{"formula": "CH3CH2I adsorbed on Ru(0001) precovered with 9.8 CO per nm²", "case": "1.02 nm² cell", "xc": "RPBE//rev-vdW-DF2", "remark": "the same calculation in rev-vdW-DF2 missed its lab check on clean surfaces", "adsorption energy (negative if bound) [eV]": 0.28, "change in adsorption energy from the clean surface (positive if weaker) [eV]": 0.72}